Computed values

Calculations on a threefold-coordinated C atom with one dangling bond and three Si neighbours, near the interface between Al₂O₃ and 4H-SiC(0001) (1.1 Å from the Al₂O₃/4H-SiC(0001̄) C-face interface (interface 2), on the 4H-SiC side) with TASK (remark: one site in one model; the same calculation in HSE06 failed its lab check) yield an effective correlation energy U (charge 0) of 1.14 eV. With HSE06, we obtain for the point defect Ge(Se) in sphalerite ZnSe a highest stable charge of 2 e and a lowest stable charge of -2 e. Calculations on chlorine interstitial defect in a-In-Zn-O, In/Zn = 1/5 (at a site where it rests at charge -1 as a chloride ion, with Cl bonded to Zn at 2.55 Å, In at 2.55 Å, Zn at 2.77 Å, Zn at 2.81 Å, Fermi level at the conduction band minimum, against ½Cl2) with r²SCAN (remark: a learned potential made the glass; not checked against measurements; one site in one model; includes a lasting rearrangement of the glass) yield a formation energy (charge -1) of -0.97 eV. With rev-vdW-DF2, we obtain for the reaction SiCl2I2* → SiClI2* + Cl* on Si-terminated NiSi2(111) (remark: not checked against measurements) a reaction energy (each species adsorbed separately) of -1.17 eV.